Computed values

formula; symmetry; case; theory; remark; result
orthorhombic Rb2Hg3S4; Ibam; V_S; DD-RSH-CAM; -; "transition level above valence band (+2/0) 1.54 eV; transition level below conduction band (+2/0) 1.86 eV"
trigonal Sc2CF2; P-3m1; B_C, growth conditions most conducive to defect formation; r2SCAN+rVV10 with HSE06 band edges; -; "formation energy with Fermi level at valence band top (charge +1) 0.89 eV; formation energy with Fermi level at valence band top (charge 0) 1.42 eV; formation energy with Fermi level at valence band top (charge -1) 2.51 eV"
orthorhombic Ag2SnTe2Se; Cmc21; N_Te; DFT-HSE06; -; "transition level above valence band (0/-1) 0.08 eV; transition level below conduction band (0/-1) 0.45 eV"
double perovskite Ca2ScSbO6; -; H_i; DFT-HSE06; -; "transition level above valence band (+1/-1) 4.74 eV; transition level below conduction band (+1/-1) 1.05 eV"
monoclinic CaTiSiO5(110) surface; C2/c; terminated by O over CaSiO, from the bulk band edges; DFT-r2SCAN; -; ionization potential 7.97 eV
cubic ZrRh3B(110) surface; Pm-3m; terminated by a half-occupied layer of Rh over ZrRhB; DFT-r2SCAN; -; tensile surface stress averaged over directions 1.4 N/m
orthorhombic Cs2KTiF6(101) surface; Immm; terminated by a half-occupied layer of K over Cs, from the bulk band edges; r2SCAN+U; The ionisation energy lies outside the usual range, so it may be wrong; ionization potential 1.69 eV
orthorhombic CdBe2Se3; Fdd2; Se_i, growth conditions most conducive to defect formation; r2SCAN with HSE06 band edges; -; formation energy with Fermi level in mid gap 2.30 eV
zinc blende BAs; -; interstitial Al (Al_i) diffusion, 3+ charge state; RPA+ on r2SCAN's orbitals; this method missed its lab check; migration barrier (in all three dimensions) 2.06 eV
monoclinic Zn3Mo2O9; P21/m; H_i, growth conditions most conducive to defect formation; r2SCAN with HSE06 band edges; -; "formation energy with Fermi level at valence band top (charge +1) -1.67 eV; formation energy with Fermi level at valence band top (charge 0) 1.72 eV; formation energy with Fermi level at valence band top (charge -1) 5.37 eV; formation energy with Fermi level at valence band top (charge -2) 10.28 eV"
C8H10BaN2O7; C2/c; (111) surface, ending in 2 H (out of CH4O2) over O, half a plane of H, CH2O2 (out of CH4O2) and H; r2SCAN+rVV10; -; "filled surface states above valence top 1.02 eV; tensile surface stress averaged over directions -0.2 N/m"
triclinic Ag3Cu3P2S8; P1; Mn_Cu, site 1a: 0.49 0.86 0.75; r2SCAN with HSE06 band edges; -; "transition level above valence band (+1/0) 1.62 eV; transition level below conduction band (+1/0) 0.71 eV; transition level above valence band (0/-2) 2.17 eV; transition level below conduction band (0/-2) 0.16 eV"
orthorhombic CsAs2Se3; Pnma; V_As, on the 4c site with fractional coordinates (0.49, 0.25, 0.78); r2SCAN+rVV10 with HSE06 band edges; -; emission width at 300 K (hole capture at charge -3) 0.39 eV
RhGeTe; Pbca; interstitial H; DD-RSH-CAM; -; "transition level above valence band (+1/0) 0.50 eV; transition level below conduction band (+1/0) 0.00 eV"
orthorhombic Na2Se3; Pnma; N_Se, on the 4c site with fractional coordinates (0.38, 0.25, 0.2); r2SCAN with HSE06 band edges; further charges may be stable; "unpaired electrons (charge 0) 1; unpaired electrons (charge -1) 0.00"
monoclinic Ag2RuO2F4(110) surface; C2/m; terminated by F over Ag; r2SCAN+rVV10; -; surface energy 0.32 J/m²